{"formula": "rhombohedral CoRh", "sg": "R3̄m, #166", "case": "at 12 GPa", "xc": "r²SCAN", "calculated band gap [eV]": 0.00}
{"formula": "defect chalcopyrite Ga₂HgS₄", "sg": "I4̄, #82", "xc": "HSE06@PBE", "calculated band gap [eV]": 2.68, "lab value": "band gap 2.84 eV (defect chalcopyrite, 298 K)"}
{"formula": "tetragonal ordered K₀.₅Na₁.₅Ga₃", "sg": "I4mm, #107", "case": "+3% equibiaxial strain in (001), other strain components zero", "xc": "GGA-PBEsol", "remark": "doubtful: the k-mesh, or the interpolation on it, may be too coarse", "density of states within about 0.2 eV of the Fermi energy [states/eV per atom]": 0.067}
{"formula": "hexagonal PtNa₂", "sg": "P6₃/mmc, #194", "case": "+1% equibiaxial strain in (101̄0)", "xc": "MACE-MPA-0 (machine-learned potential)", "cell volume per atom [A^3/atom]": 21.7}